a-HfO$_{2}$/a-InGaZnO$_{4}$ stack, O atom (bonded to 3 Hf at 2.00 to 2.21 Å; 1.8 Å from the defect's centre; 1.8 Å into the amorphous HfO2 from the interface) at an O vacancy (charge +2; 1.8 Å into the amorphous HfO2 from the interface) in a stack
functional: r2SCAN ΔSCF on HSE06 geometries
remark: atoms' shifts narrowly missed their lab check; one small model of the interface
O 1s core-level shift with respect to the mean binding energy in the interior of a-HfO$_{2}$ without the defect: 1.01 eV

interstitial K in amorphous CaMgSi$_{2}$O$_{6}$, defect charge 0, ensemble average over cells
functional: PBEsol on r2SCAN geometries
remark: not checked against measurements; a learned potential made the glass; charge or spin leaves the guest in some cells; a lower path may be missing
energy barrier to migrate 10 Å from the most stable site: 1.93 eV